First-principles data

Calculations on a Cl atom (in Cl3Si; bonded to Si) of reacted SiCl4 (split into Cl3Si (on Hf and O) and Cl (on Hf)) on pristine monoclinic HfO2(-111) (adsorbed at an areal density of 0.76/nm²) with PBEsol ΔSCF on r²SCAN+rVV10 geometries (remark: its lab check passed, but had no case like this; other products may be lower) yield a core-level Cl 2p3/2 binding energy (from the vacuum level of the adsorbate-free surface, calibrated to one measured line) of 205.80 eV.